DFT results

Crystal, Symmetry, Case, Theory, Remark, Result
orthorhombic Cs2P2S6, Immm, -, r2SCAN+rVV10, -, D_calc 2.94 g/cm3; E_hull (compound itself excluded from the hull) -66 meV/atom; crystal binding energy relative to isolated atoms 3.56 eV/atom
orthorhombic NaErTi2O6, Pmc2_1, -, "r2SCAN, of the electrons alone, at long wavelengths", -, birefringence magnitude 0.046; refractive index n 2.300
orthorhombic Fe5Co6Al, Immm, -, r2SCAN, -, heat of formation -0.28 eV/atom
hexagonal Li2Cr3SbO8, P6_3mc, -, r2SCAN+U, -, volume 10.1 Å3/atom
Li4HgBi3, P4/mmm, (113) surface, r2SCAN+rVV10, -, surface energy per unit area 0.53 J/m2
Zr2Co6C, Fm-3m, (211) surface, r2SCAN, -, surface energy per unit area 2.42 J/m2
VFe3Si2, C2/m, no spin, r2SCAN, -, heat of formation -0.28 eV/atom
cubic La4Re6O19, I23, -, r2SCAN, -, "chroma C* 19; L* colour parameter 43; CIE a* 17; CIE 1976 colour parameter b* -9; planar-surface α_s 77 %; T_vis (daylight, 10 nm thick film) 81 %"
tetragonal CaBeO2(1 1 0) surface, I-42d, -, r2SCAN, -, surface energy per unit area 0.64 J/m2
Hg(OH)F, P212121, -, "r2SCAN with independent particles and HSE06's gap, where absorption reaches 1 per μm", "by direct transitions alone, 0.65 eV above the indirect gap", photon energy at α = 1 × 10⁴ cm⁻¹ 3.48 eV
L12 TaRh3(1 1 0) surface, -, -, r2SCAN, -, surface energy per unit area 2.89 J/m2
trigonal ordered CuIn0.5Al0.5O2, P-3m1, -, perturbation theory (r2SCAN), -, electronic contribution to the dielectric constant as entered in AMSET 5.1